Computed values

Calculations on WIrO6 (P4/mmm, no. 123) with PET-MAD-S 1.6 (machine-learned potential) yield a modulus of rigidity (Hill average) of 118.1 GPa, an isotropic Young's modulus in the Voigt–Reuss–Hill (VRH) scheme of 301.2 GPa, a single-crystal elastic constant C11 of 376.8 GPa, a single-crystal elastic constant C12 of 254.1 GPa, a single-crystal elastic constant C13 of 45.48 GPa and a single-crystal elastic constant C33 of 568.0 GPa.
Calculations on Cd8S4Se3Te (P3m1) with Stillinger-Weber (force field) yield a modulus of rigidity (Hill average) of 33.10 GPa, an isotropic Young's modulus in the Voigt–Reuss–Hill (VRH) scheme of 82.85 GPa, a single-crystal elastic constant C11 of 100.9 GPa, a single-crystal elastic constant C12 of 34.45 GPa, a single-crystal elastic constant C13 of 30.69 GPa and a single-crystal elastic constant C33 of 106.9 GPa.
With PET-OMat-S (machine-learned potential), we obtain for rock-salt YSb (Fm-3m) a modulus of rigidity (Hill average) of 31.30 GPa, an isotropic Young's modulus in the Voigt–Reuss–Hill (VRH) scheme of 79.81 GPa, a single-crystal elastic constant C11 of 138.7 GPa, a single-crystal elastic constant C12 of 19.32 GPa and a single-crystal elastic constant C44 of 19.70 GPa.
With PET-OMAD-S+D3(BJ) (machine-learned potential), we obtain for In2GaSb3 (Imm2, no. 44) a modulus of rigidity (Hill average) of 21.52 GPa, an isotropic Young's modulus in the Voigt–Reuss–Hill (VRH) scheme of 56.00 GPa, a ν_H of 0.301, a H_V (empirical estimate) of 3.249 GPa, a longitudinal sound velocity v_l (polycrystalline) of 3.587 km/s and a polycrystalline shear wave velocity of 1.913 km/s.